Computed values

an optimally tuned hybrid (PBE-based) gives cubic BaSnO3 (Pm-3m) a tuned share of exact exchange at short range of 24.9 % and a spread of the Wannier function that it's tuned on of 1.00 Å².

an optimally tuned hybrid (PBE-based) predicts that HfS3 (#11) has a tuned share of exact exchange at short range of 25.9 % and a spread of the Wannier function that it's tuned on of 2.32 Å².